Compound  Symmetry  System  Method  Remark  Result
Al in place of Zr at the 180° domain wall on (100) in polar orthorhombic (Pca21) ZrO2  -  with the tetragonal pattern kept and the polar layers in register, charge -1, defect at (0, 0, 0) of the non-polar parent's cell, one defect per 51 Å² of wall, wall moving with oxygen staying in its cation tetrahedron  r2SCAN on r2SCAN+rVV10 geometries  not checked against measurements; depends on the cell's width  Eb of the pristine domain wall (same wall area) 0.182 eV
4H-SiC  -  Mg_Si–O_i, 4H polytype, charge -1, Cs symmetry, local vibrational mode: the 2nd highest of 2, mostly of atoms other than the defect's O  PBEsol at r2SCAN's lattice  -  harmonic vibrational wavenumber 992 cm⁻¹
α-quartz SiO2  P3221  Sn_Si–Li_i, charge 0, spin 1/2, about C1 symmetry, nucleus: Si with 4 O at 1.59 to 1.62 Å, 3.22 Å from the atom with the most spin  HSE  -  spin density integrated over the atom's Voronoi cell 0.004 electrons; s-orbital spin population in the atom's PAW sphere 0.001 electrons; p-orbital spin population in the atom's PAW sphere 0.001 electrons; atomic d spin population ρd (PAW sphere) 0.002 electrons
TiN  Fm-3m  open ledge along [11-2] on the (111) surface terminated by the N layer, not reconstructed, height of one monolayer  GGA-PBEsol  not checked against measurements; may include a rearrangement that the flat terrace's cell can't make; the unreconstructed terrace may be unstable against steps; fitted to a few narrow terraces  prefactor A of the repulsive energy per unit length A/w² between steps a distance w apart 3265 meV Å
Ba5Ti4O13  Fmm2  -  r2SCAN+rVV10 with PBEsol's Born charges and ε∞  this method missed its lab check; functionals disagree over twofold along one direction; the cell is polar, so this may be a frozen ferroelectric's response  ε(0) (at 0 K) 46.6
monoclinic HfO2  -  S_O–Ti_Hf, charge +1, spin 1/2, on the O site with 3 Hf at a mean 2.08 Å, about C1 symmetry, nucleus: S with 1 O at 2.27 Å, 1 Ti at 2.32 Å and 3 Hf at 2.49 to 2.87 Å, part of the defect and with the most spin  PBEsol on HSE06 geometries  this charge is never the stable one; the isotropic part lacks core polarization  A_iso(³³S) 39.7 MHz; b(³³S) [A∥ = a + 2b] 47.8 MHz
a-In–Ga–Zn–O with cation ratio In:Ga:Zn = 1:1:2  -  Ga atom (bonded to 4 O at 1.82 to 1.94 Å), pristine, quenched model 7  r²SCAN  such values missed their lab check; a learned potential made the glass  ⁷¹Ga quadrupolar coupling constant C_Q 21.1 MHz; EFG asymmetry parameter η 0.64
transition state of the gas-phase abstraction Nb(N(CH3)2)5 + H → Nb(CH3NCH2)(N(CH3)2)4 + H2  -  on the doublet potential energy surface  ωB97X-D3(BJ)  -  length of the breaking C–H bond 1.24 Å; C-H Mayer bond order (breaking bond) 0.66; interatomic distance of the nascent H-H bond 1.11 Å; Mayer bond order of the forming H-H bond 0.28
initially bare anatase TiO2(001), after replacing 5.5 O per nm² by 2 Br each  -  1.28 nm² cell  RPBE//r2SCAN+rVV10  a rebuilt layer, which a real surface needn't reach; the starting surface has a lower form  vacuum level offset between the modified and unmodified surfaces (modified minus unmodified), referenced to the bulk-like region of the slab 1.53 eV
cerium-doped wurtzite ZnO (4.17% of the cation sites) with 4.17% compensating cation vacancies  -  0 GPa, one Zn44Ce2O48 quasirandom supercell, spatially uniform +P to −P switching through P6_3/mmc  r2SCAN+rVV10  this method missed its lab check; includes an atom's hop to another site; real films switch at far lower fields  homogeneous-switching coercive field from the path's steepest slope, forward 18.3 MV/cm; intrinsic switching field from the maximum slope of the energy path, backward 16.4 MV/cm
HfSiO4  I41/amd  Be on Si's site  HSE  this charge state isn't settled  nearest-neighbour distance dNN of Be (neighbour: O), charge -1 1.60 Å; off-centre displacement of the Be atom at charge -1 0.15 Å; nearest-neighbour distance dNN of Be (neighbour: O), charge -2 1.63 Å; off-centre displacement of the Be atom at charge -2 0.01 Å
GaN  -  Mn_Ga–F_i, charge +2, spin 1/2, about Cs symmetry, nucleus: Ga with 4 N at 1.90 to 2.03 Å, 3.51 Å from the atom with the most spin  r2SCAN on HSE06 geometries  may be spin-contaminated  nuclear quadrupole coupling constant (NQCC) of gallium-69 58.4 MHz; spin density integrated over the atom's Voronoi cell 0.001 electrons
reaction NiCp2* → Ni(cyclo[CCHCHCHCH])(Cp)* + H* on Ni/Si-terminated NiSi(111) precovered with 5.2 CH3 per nm²  -  supercell area of 1.54 nm²  harmonic transition-state theory on RPBE//rev-vdW-DF2  the barrier may be too high, as the path starts above the reactants' lowest state; the layer rearranges into a higher form than its reference, and a lower one may exist; may be too fast, as any rise to the separated fragments isn't counted; the reactant is unbound in this method, so this means little  log₁₀ of the forward rate constant kf (s⁻¹) at 200 °C -0.9; log₁₀ of the forward rate constant kf (s⁻¹) at 300 °C 1.5; log₁₀ of the forward rate constant kf (s⁻¹) at 400 °C 3.3
CoSi2(111) without adsorbates, its outer trilayer consisting of one Co plane between two Si planes  -  surface Co atom (bonded to 7 Si, and to O and Ru of the adsorbate; 0.7 Å below the adsorbate-free surface's top heavy atom) beside reacted RuO4 (split into O3Ru (on Co and Si) and O (on Co and Si)), 0.91 nm⁻² coverage  RPBE ΔSCF on r2SCAN+rVV10 geometries  its lab check passed, but had no case like this; its calibration, in a metal, may not carry over; other products may be lower  EB(Co 2p3/2) (EF = 0, calibrated to one experimental line) 778.13 eV
a-Ga-Zn-O (cation ratio Ga:Zn = 1:1)  -  O atom (bonded to 2 Ga and 1 Zn; 2.86 Å from the defect) at an O vacancy (charge 0; the missing O was bonded to 2 Ga and 1 Zn; nearest metals Ga at 1.4 Å, Zn at 1.8 Å, Ga at 2.0 Å, Zn at 3.1 Å and Zn at 3.2 Å)  r²SCAN  such values missed their lab check; a learned potential made the glass  ¹⁷O quadrupolar coupling constant C_Q 4.03 MHz; EFG asymmetry parameter η 0.58
uncovered (10-10) face of ZnO in the wurtzite structure  -  reaction Hf(NEtMe)4 → Hf(NEtMe)3* + NEtMe* (dissociative adsorption), 1.34 nm² supercell  RPBE//r2SCAN+rVV10  r2SCAN+rVV10 missed its lab check on barriers; a higher saddle may lie on the way; a lower path may exist; crowded by its periodic images; other bonds change too; the saddle covers only a later part of the step; the saddle covers only part of the step  reverse reaction barrier measured from an intermediate 0.45 eV
IrSi  Pnma  Al_i  RPBE on r2SCAN geometries  not checked against measurements  dissolution energy of Al, referenced to bulk Al 1.17 eV
β-Si3N4(0001) functionalized with 6.0 NH2 and 6.0 NH per nm² and then modified by adding 0.7 HCl per nm²  -  recoil ejection of Si(NH3) from the surface, single-trajectory MD, 33.18 eV recoil of the whole Si(NH3) group along the outward surface normal, 3 Si-N bonds to the surface, Si 2.70 Å below the highest atom, 1.50 nm² cell, 0 K, departing fragment including ligands taken along by the kicked atoms and excluding any that broke off  r2SCAN molecular dynamics  -  drag-back force on the escaping fragment at 38.03 fs 3.12 eV/Å; drag-back force on the escaping fragment at 45.33 fs 0.38 eV/Å; drag-back force on the escaping fragment at 69.95 fs 0.49 eV/Å; drag-back force on the escaping fragment at 84.3 fs 0.30 eV/Å; drag-back force on the escaping fragment at 97.09 fs 0.21 eV/Å
WCl5* → WCl4* + Cl* on I-precovered, Si-terminated tetragonal WSi2(112) (5.6 I/nm²)  -  supercell area of 1.24 nm²  r2SCAN+rVV10//rev-vdW-DF2  the same calculation in rev-vdW-DF2 missed its lab check on clean surfaces' barriers; the layer has a lower arrangement that the search missed; the surface itself rearranges; the layer rearranges into a higher form than its reference, and a lower one may exist; may include a further rebuilding of the surface; it binds differently on the clean surface  change in transition-state energy from the clean surface, with both energies relative to the gas 2.67 eV
adsorbate-free Ir(111) surface  -  ordered monolayer of the carboxylic acid C12H22O2 (R-COOH → RCOO* + ½ H2, R = undec-10-enyl), Γ = 4.49 molecules nm⁻², 2/cell  optB88-vdW on rev-vdW-DF2 geometries  this kind of calculation missed its lab check; such changes were mostly too negative; noisy by about 0.05 eV  ΔWF upon coating -1.78 eV
diffusion of Ta in the plane of the coincidence interface of Rh(111) with Si-terminated 3C-SiC(111)  -  4:3 heterointerface supercell, azimuthal angle 30°, misfit strain of 0.7% and 0.7% accommodated in SiC  r²SCAN  this method missed its lab check; an idealized interface  activation enthalpy of diffusion in the [-101] direction, including any defect formation enthalpy 3.27 eV; activation enthalpy of diffusion in the [1-21] direction, including any defect formation enthalpy 3.27 eV; change in diffusion activation energy from bulk to boundary (direction of lowest activation energy) -0.44 eV; Qgb,min − Q_bulk + E_seg -0.55 eV
GaAs  F-43m  cleavage fracture on (111) planes, complementary Ga- and As-terminated surfaces, initial interplanar distance 2.46 Å at the cleavage plane  r²SCAN  -  maximum local magnetic moment at a rigid opening of 1.9 Å 0.21 Bohr magnetons; maximum local magnetic moment at a rigid opening of 2.6 Å 0.25 Bohr magnetons; maximum local magnetic moment at a rigid opening of 3.6 Å 0.26 Bohr magnetons
β-Ga2O3  -  Ge_Ga–Mg_Ga, lowest-energy configuration for each charge state  HSE  the supercell may bias an open shell's anisotropy; not checked against measurements  Fermi level above EV at which the stable charge state changes between +1 and 0, for a hydrostatic volume change of -1.5% 0.459 eV; Fermi level above EV at which the stable charge state changes between +1 and 0, for a hydrostatic volume change of +1.5% 0.517 eV; Fermi level above EV at which the stable charge state changes between +1 and 0, with -2% biaxial strain in the (001) plane 0.326 eV; Fermi level above EV at which the stable charge state changes between +1 and 0, with +2% biaxial strain in the (001) plane 0.575 eV; ε(+1/0) − E_VBM under [100] uniaxial stress at -1% strain 0.445 eV; ε(+1/0) − E_VBM under [100] uniaxial stress at +1% strain 0.532 eV
the gas-phase oxidative addition Ru(CO)4 + HF → RuHF(CO)4  -  -  ωB97M-V//ωB97X-D3(BJ)  this method missed its lab check on transition metals' reaction enthalpies  molar reaction enthalpy ΔrH at T = 298 K -79.5 kJ/mol; reaction Gibbs energy ΔrG at 100 °C and 1 bar -26.8 kJ/mol; reaction Gibbs energy ΔrG at 200 °C and 1 bar -12.7 kJ/mol; reaction Gibbs energy ΔrG at 300 °C and 1 bar 1.5 kJ/mol; reaction Gibbs energy ΔrG at 400 °C and 1 bar 15.5 kJ/mol
ZnInGaO4  R3m  Li_Ga, modeled as ordered, q = -2 defects at 1E20/cm³, no phonon scattering by electrons or holes  HSE06 (partly with r2SCAN force constants) + T-matrix and Boltzmann transport  the same calculation in r2SCAN missed its lab check on dopants that give free carriers; the real, disordered material conducts heat much less well  average phonon-defect scattering rate at 1.5 THz due to the mass difference only 0.36 ns⁻¹; average phonon-defect scattering rate at 4 THz due to the mass difference only 3.8 ns⁻¹
monoclinic ZrO2  P21/c  Ir on Zr's site, net spin 1 μB at charge 0 and 0 μB at charge -1  DD-r2SCAN  the host also self-traps holes; such values missed their lab check  emission FWHM at 0 K for hole capture in charge state -1 0.52 eV
transfer of one hydrogen atom from HCOOH* to the surface, leaving HCOO*, on Ru(0001) initially covered with 1.3 Cp rings/nm²  -  supercell area of 1.59 nm²  rev-vdW-DF2  this method missed its lab check on clean surfaces' barriers; any barrier to entering the layer is left out  transition-state energy referenced to the vapour-phase reactant -0.65 eV
AlN  -  Li_Al–S_N, net charge +1, S = 1 spin state, roughly Cs-symmetric  r2SCAN on HSE06 geometries  -  summed spin population Σρ(Al) 0.02 electrons; summed spin population Σρ(Li) 0.06 electrons; summed spin population Σρ(N) 1.79 electrons; summed spin population Σρ(S) 0.13 electrons
(0001)-oriented LaF3 surface  -  reaction La* + 3 F* + 3 CF3COOH(g) → La vacancy + La(CF3COO)3(g) + 3 HF(g) at a top La atom (originally bonded to 9 F), 1.33 nm² supercell  RPBE//r2SCAN+rVV10  r2SCAN+rVV10 missed its lab check on which materials etch  overall reaction energy per removed atom 3.17 eV
Co  Fm-3m  interstitial P (P_i) diffusion, FM spin configuration  r2SCAN + harmonic transition-state theory on rescaled RPBE geometries and vibrations  not checked against measurements; this functional tends to overestimate metals' moments; most of the impurity would be trapped at vacancies, so a measured diffusivity would be lower  log10 of the diffusion coefficient in m²/s at 100 °C -17.8; log10 of the diffusion coefficient in m²/s at 400 °C -12.8; log10 of the diffusion coefficient in m²/s at 800 °C -10.4; activation energy for diffusion from the Arrhenius slope at 400 °C 0.85 eV; log₁₀[D₀/(m² s⁻¹)] at 400 °C -6.4
WN  Pm-3m  bound He–vacancy pair, with the vacancy on the W site,  PBEsol on rescaled r2SCAN geometries  not checked against measurements  log₁₀ cv for 50% He trapping at 100 °C (cv in vacancies per host atom) -3.5; log₁₀ cv for 50% He trapping at 400 °C (cv in vacancies per host atom) -2.4; log₁₀ cv for 50% He trapping at 800 °C (cv in vacancies per host atom) -1.9
a-In-Zn-O (cation ratio In:Zn = 2:1)  -  Zn atom (bonded to 4 O; 3.14 Å from the defect) at interstitial H (charge -1; as H on metal; nearest metals Zn at 2.0 Å, In at 2.0 Å, Zn at 2.0 Å, Zn at 2.3 Å and Zn at 3.1 Å)  r²SCAN  such values missed their lab check; a learned potential made the glass; it may ionize in a larger cell; usually not the lowest form at this charge; the sign means little, as η is near 1  ⁶⁷Zn C_Q 10.3 MHz; EFG asymmetry parameter η 0.90